{"compound": "non-crystalline Hf₁₅.₃Zr₁₁.₇La₈.₅Mg₄.₈O₃₅.₈N₂₃.₉", "method": "r2SCAN+rVV10", "remark": "a learned potential made the glass; this method failed its lab check; its conductivities tend to be low", "Allen-Feldman thermal conductivity at 600 K [W/mK]": 0.867}
{"compound": "amorphous Hf62La38 oxynitride with 47% N", "method": "r2SCAN+rVV10", "remark": "a learned potential made the glass; this method failed its lab check; its conductivities tend to be low", "Allen-Feldman thermal conductivity at 600 K [W/mK]": 0.834}
{"compound": "non-crystalline zinc gallium tungsten oxide (Zn₀.₇₁Ga₀.₁₅W₀.₁₄O₁.₃₅₅)", "method": "r2SCAN+rVV10", "remark": "a learned potential made the glass; this method failed its lab check; its conductivities tend to be low", "Allen-Feldman thermal conductivity at 100 K [W/mK]": 0.416, "Allen-Feldman thermal conductivity at 150 K [W/mK]": 0.526, "Allen-Feldman thermal conductivity at 200 K [W/mK]": 0.598, "Allen-Feldman thermal conductivity at 250 K [W/mK]": 0.647, "Allen-Feldman thermal conductivity at 400 K [W/mK]": 0.723, "Allen-Feldman thermal conductivity at 500 K [W/mK]": 0.746}
{"compound": "non-crystalline (Ta₀.₉₂Nb₀.₀₈)₂O₅", "method": "r2SCAN+rVV10", "remark": "a learned potential made the glass; this method failed its lab check; its conductivities tend to be low", "Allen-Feldman thermal conductivity at 100 K [W/mK]": 0.353, "Allen-Feldman thermal conductivity at 150 K [W/mK]": 0.468, "Allen-Feldman thermal conductivity at 200 K [W/mK]": 0.548, "Allen-Feldman thermal conductivity at 250 K [W/mK]": 0.607, "Allen-Feldman thermal conductivity at 400 K [W/mK]": 0.709, "Allen-Feldman thermal conductivity at 500 K [W/mK]": 0.744}